Simulation summary

Within r2SCAN meta-GGA, Zr$_2$Ir$_2$In (No. 127) is found to have a theoretical density of 11.94 g/cm^3, an E$_{hull}$ (compound itself excluded from the hull) of 13 meV per atom, a cohesive energy E$_c$ of 6.41 eV per atom and a DOS(E$_F$) of 0.51 per eV per atom.
RaAg$_2$MnV$_2$O$_8$ (No. 147) was studied in r2SCAN+U, where its theoretical density equals 6.06 g/cm^3 and its E$_{hull}$ (compound itself excluded from the hull) equals 1 meV per atom.
Within r2SCAN+D4, GaS$_2$ (No. 2) is found to have a theoretical density of 3.31 g/cm^3 and an E$_{hull}$ (compound itself excluded from the hull) of 120 meV per atom.
Within r2SCAN meta-GGA, V$_3$GaC$_2$ (No. 194) is found to have a theoretical density of 6.31 g/cm^3, an E$_{hull}$ (compound itself excluded from the hull) of -4 meV per atom, a cohesive energy E$_c$ of 5.95 eV per atom and a DOS(E$_F$) of 0.57 per eV per atom.
Within r2SCAN meta-GGA, SrAg$_6$Sn$_2$ (No. 123) is found to have a theoretical density of 8.13 g/cm^3, an E$_{hull}$ (compound itself excluded from the hull) of 37 meV per atom, a cohesive energy E$_c$ of 3.01 eV per atom and a DOS(E$_F$) of 0.27 per eV per atom.
Within r2SCAN meta-GGA, La3AlBr3 (Pm-3m) is found to have a theoretical density of 4.81 g/cm^3, an E$_{hull}$ (compound itself excluded from the hull) of -18 meV per atom, a cohesive energy E$_c$ of 4.29 eV per atom and a DOS(E$_F$) of 0.23 per eV per atom.
Experiment gives CoTe (P63/mmc) a density of 8.77 g/cm³ (B8). Within r2SCAN+rVV10, CoTe (cobalt monotelluride) (No. 194) is found to have a theoretical density of 8.45 g/cm^3, an E$_{hull}$ (compound itself excluded from the hull) of 83 meV per atom, a cohesive energy E$_c$ of 3.81 eV per atom and a DOS(E$_F$) of 0.31 per eV per atom.
Within rev-vdW-DF2, Na$_2$AuAs (No. 63) is found to have a theoretical density of 5.87 g/cm^3 and an E$_{hull}$ (compound itself excluded from the hull) of -73 meV per atom.
Cs2AgZn(SCN)5 (Pmn21) was studied in r2SCAN+rVV10, where its theoretical density equals 2.96 g/cm^3, its E$_{hull}$ (compound itself excluded from the hull) equals 179 meV per atom and its cohesive energy E$_c$ equals 4.66 eV per atom.
Within r2SCAN meta-GGA, Ti2BC (Cmcm) is found to have a theoretical density of 4.68 g/cm^3, an E$_{hull}$ (compound itself excluded from the hull) of 34 meV per atom, a cohesive energy E$_c$ of 6.74 eV per atom and a DOS(E$_F$) of 0.36 per eV per atom.
Sc$_5$N$_4$ (No. 87) was studied in r2SCAN meta-GGA, where its theoretical density equals 4.05 g/cm^3, its E$_{hull}$ (compound itself excluded from the hull) equals 14 meV per atom, its cohesive energy E$_c$ equals 6.30 eV per atom and its DOS(E$_F$) equals 0.22 per eV per atom.
Nd$_4$AsTe$_3$ (No. 65) was studied in r2SCAN+rVV10, where its theoretical density equals 7.01 g/cm^3, its E$_{hull}$ (compound itself excluded from the hull) equals 5 meV per atom and its DOS(E$_F$) equals 0.43 per eV per atom.
SrRh$_3$As$_2$ (No. 74) was studied in r2SCAN meta-GGA, where its theoretical density equals 8.50 g/cm^3, its E$_{hull}$ (compound itself excluded from the hull) equals 51 meV per atom, its cohesive energy E$_c$ equals 4.69 eV per atom and its DOS(E$_F$) equals 0.56 per eV per atom.
Pd$_5$SnAs (No. 123) was studied in r2SCAN meta-GGA, where its theoretical density equals 10.59 g/cm^3, its E$_{hull}$ (compound itself excluded from the hull) equals -31 meV per atom, its cohesive energy E$_c$ equals 4.27 eV per atom and its DOS(E$_F$) equals 0.49 per eV per atom.
ScZrPb (No. 129) was studied in r2SCAN meta-GGA, where its theoretical density equals 7.80 g/cm^3, its E$_{hull}$ (compound itself excluded from the hull) equals -22 meV per atom, its cohesive energy E$_c$ equals 4.66 eV per atom and its DOS(E$_F$) equals 0.45 per eV per atom.
Within r2SCAN+rVV10, Hg$_3$BeSe$_4$ (No. 121) is found to have a theoretical density of 7.59 g/cm^3, an E$_{hull}$ (compound itself excluded from the hull) of 38 meV per atom and a cohesive energy E$_c$ of 2.50 eV per atom.
Within r2SCAN meta-GGA, NdCd6 (I4/mmm) is found to have a theoretical density of 8.51 g/cm^3, an E$_{hull}$ (compound itself excluded from the hull) of 63 meV per atom and a DOS(E$_F$) of 0.41 per eV per atom.
Within r2SCAN meta-GGA, Ta$_2$AuAl$_3$ (No. 194) is found to have a theoretical density of 11.24 g/cm^3, an E$_{hull}$ (compound itself excluded from the hull) of -39 meV per atom, a cohesive energy E$_c$ of 5.45 eV per atom and a DOS(E$_F$) of 0.21 per eV per atom.
Sr$_4$Cu$_2$O$_7$ (No. 14) was studied in r2SCAN+U+rVV10, where its theoretical density equals 5.50 g/cm^3 and its E$_{hull}$ (compound itself excluded from the hull) equals -6 meV per atom.
CuGeAsS (No. 31) was studied in r2SCAN meta-GGA, where its theoretical density equals 5.02 g/cm^3, its E$_{hull}$ (compound itself excluded from the hull) equals -15 meV per atom and its cohesive energy E$_c$ equals 3.66 eV per atom.
Within r2SCAN meta-GGA, Ti$_2$Co$_3$Sn$_2$ (No. 160) is found to have a theoretical density of 7.98 g/cm^3, an E$_{hull}$ (compound itself excluded from the hull) of 23 meV per atom, a cohesive energy E$_c$ of 4.64 eV per atom and a DOS(E$_F$) of 0.67 per eV per atom.
Within r2SCAN meta-GGA, Sc$_5$SbSe$_4$ (No. 12) is found to have a theoretical density of 5.15 g/cm^3, an E$_{hull}$ (compound itself excluded from the hull) of 41 meV per atom, a cohesive energy E$_c$ of 4.94 eV per atom and a DOS(E$_F$) of 0.57 per eV per atom.
CuAu-ordered Ga$_2$AsP was studied in r2SCAN meta-GGA, where its theoretical density equals 4.75 g/cm^3, its E$_{hull}$ (compound itself excluded from the hull) equals 8 meV per atom and its cohesive energy E$_c$ equals 3.47 eV per atom.
Within r2SCAN meta-GGA, Bi6GaO12 (R-3) is found to have a theoretical density of 9.16 g/cm^3, an E$_{hull}$ (compound itself excluded from the hull) of 141 meV per atom, a cohesive energy E$_c$ of 3.84 eV per atom and a DOS(E$_F$) of 0.56 per eV per atom.